Calculated properties

1. Nb4Pt (space group C2/m), (110) surface, 13.0 Å film: PBEsol vacuum work function 4.19 eV
2. rhombohedral niobium vanadium telluride Nb3VTe8 (space group R-3m, rhombohedral), isolated sheet, layer number N = 1: rVV10 (remark: not the ground state) density of electronic states g(E) within roughly 0.2 eV on either side of the Fermi level 0.501 states/eV per atom, spin polarization P close to the Fermi level 5.73 %, largest local magnetic moment (spin contribution) 1.745 μB
3. orthorhombic iron vanadium oxide FeVO4 (space group Imma, orthorhombic), arsenic at the oxygen position (next to 1 V), substituted fraction x = 1/16: r²SCAN cell parameter a 5.900 Å, b 6.452 Å, c-axis length 6.768 Å, mean shortest interatomic distance from the doping site 1.767 Å, relative change in volume per atom 3.938 %
4. orthorhombic barium bismuth oxide Ba5Bi3O (space group Fmmm, orthorhombic), neutral barium monovacancy (12-fold site), simulation box of 36 atoms: HSE06 density of electronic states g(E) within roughly 0.4 eV on either side of the Fermi level 0.137 states/eV per atom
5. monoclinic In3Al5P6Sb2 (space group Cm, monoclinic), neutral antimony-on-indium antisite (site 3 of 3), vs. pure elements, 48 atoms/cell: PET-MAD-S 1.6 (machine-learned potential) defect formation energy 2.44 eV
6. PbCd3Se2Te2 (space group Pm), neutral Te vacancy (next to 4 Cd), 32-atom cell: HSE06 theoretical maximum bandgap in the neighbourhood of the Fermi energy 1.387 eV, theoretical energy of the lowest unoccupied state relative to the highest occupied state 1.387 eV
7. monoclinic hafnium titanium molybdenum silicide HfTiMoSi6 (space group P2, monoclinic), tungsten at the hafnium position, substituted fraction x = 1/4: vdW-DF3-opt1 density of electronic states g(E) within roughly 0.4 eV on either side of the Fermi level 0.300 states/eV per atom
8. hexagonal lanthanum scandium nickel phosphide LaScNiP2 (space group P6_3mc, hexagonal), neutral lanthanum monovacancy, vs. pure elements, 30 atoms/cell: PBEsol defect formation energy 5.45 eV
9. half-Heusler TiIrAs (110) surface, 8.3 Å thick: vdW-DF3-opt1 vacuum work function 4.45 eV
10. orthorhombic CaNiGa4 intermetallic (space group Pmma, orthorhombic), platinum at the nickel position, substituted fraction x = 1/4: optB88-vdW density of electronic states g(E) within roughly 0.4 eV on either side of the Fermi level 0.314 states/eV per atom
11. tetragonal Y3Au2Ga intermetallic (space group P4/mmm, tetragonal), neutral yttrium self-interstitial, simulation box of 24 atoms: HISS density of electronic states g(E) within roughly 0.4 eV on either side of the Fermi level 0.406 states/eV per atom
12. monoclinic HgZn5Se3Te3 (space group Cm, monoclinic), neutral selenium monovacancy (next to 2 Hg and 2 Zn), simulation box of 36 atoms: DD-RSH-CAM theoretical maximum bandgap in the neighbourhood of the Fermi energy 1.992 eV, theoretical energy of the lowest unoccupied state relative to the highest occupied state 1.992 eV
13. lanthanum ruthenium telluride La5RuTe4, (001) thin film, thickness ≈ 10 Å, indices referred to the ordered cell, Ir substituted for the outermost Ru: TM vacuum work function 3.17 eV
14. monoclinic Mg2Ag4SnGeSe8 (space group C2, monoclinic): LDA (remark: doubtful: the gap is so narrow that the bands may be inverted) directionally averaged hole effective mass (harmonic mean) 0.130 m_e
15. tetragonal zinc tin antimonide ZnSnSb2 (space group I-42d, tetragonal), lead at the zinc position, substituted fraction x = 1/10: r2SCAN+rVV10 theoretical energy of the lowest unoccupied state relative to the highest occupied state 0.000 eV
16. tetragonal NbV4Pt5 intermetallic (space group P4/mmm, tetragonal), gold at the platinum position (site 3 of 3), 20% Au-doped: TM density of electronic states g(E) within roughly 0.4 eV on either side of the Fermi level 0.893 states/eV per atom
17. tetragonal lead cadmium sulfide Pb4CdS5 (110) surface (space group I4, tetragonal), 19.4 Å thick: TM theoretical Eg 1.29 eV
18. Al2B3N5 (space group I-4m2), In substituting for B (site 2 of 2), 16.7% In: B3PW91 theoretical maximum bandgap in the neighbourhood of the Fermi energy 4.148 eV, theoretical energy of the lowest unoccupied state relative to the highest occupied state 4.148 eV
19. monoclinic iron cobalt nickel boride FeCoNiB3 (space group Cm, monoclinic), copper at the nickel position (site 2 of 2), substituted fraction x = 1/6: PBEsol ΔE_sub 1.32 eV
20. monoclinic strontium vanadium oxide SrVO3 (010) surface (space group P2_1/m, monoclinic), 5.9 Å thick: PBEsol electron affinity 2.22 eV
21. hexagonal YCuAl intermetallic (space group P-62m, hexagonal): PBEsol heat of formation -0.48 eV/atom
22. cubic scandium rhodium boride Sc2Rh6B (111) surface (space group Fm-3m, cubic), 13.7 Å thick: MACE-MPA-0 (machine-learned potential) surface energy 2.00 J/m2
23. Li2SiF6 (space group P321): PBEsol (remark: doubtful) directionally averaged hole effective mass (harmonic mean) 4.619 m_e
24. orthorhombic Cu2HgSnS2Se2 (space group Fmm2, orthorhombic): PET-OMat-S (machine-learned potential) bulk modulus 56 GPa
25. monoclinic Ag2HgSiS3Se (space group Cm, monoclinic): HSE06 theoretical maximum bandgap in the neighbourhood of the Fermi energy 1.363 eV, theoretical energy of the lowest unoccupied state relative to the highest occupied state 1.363 eV
26. Ca2RhZn3 intermetallic, (10-10) thin film, film thickness ~9 Å, plane indexed on the ordered lattice: PBEsol density of electronic states g(E) within roughly 0.2 eV on either side of the Fermi level 0.568 states/eV per atom
27. orthorhombic magnesium vanadium oxide Mg3V2O8 (space group Cmce, orthorhombic), phosphorus at the oxygen position (site 1 of 3), substituted fraction x = 1/16: LAK total magnetization of the cell 1 μB, largest local magnetic moment (spin contribution) 0.381 μB
28. tetragonal Ba2RhPdGa intermetallic (space group P4/nmm, tetragonal), (101) surface plane, 8.5 Å thick: HSE06 vacuum work function 2.73 eV
29. orthorhombic Ag5Cu4 intermetallic (space group Fmm2, orthorhombic): PBEsol bulk modulus 134 GPa
30. Co3AgCu2 (space group P3m1), (11-20) surface, 5.1 Å film: HSE06 magnetic moment 1.01 μ_B/atom
31. TaWMo3 (space group Cm): r²SCAN minimum nearest-neighbour distance 2.718 Å
32. tetragonal BaMgGaSn2 intermetallic (space group I-4m2, tetragonal): PET-OMAD-S (machine-learned potential) single-crystal elastic constant C44 5.74 GPa, Poisson's ratio νH in the Hill approximation 0.418, polycrystalline longitudinal sound velocity 2.864 km s⁻¹, transverse wave speed cT in a polycrystalline solid 1.073 km s⁻¹, θD^el 119.6 K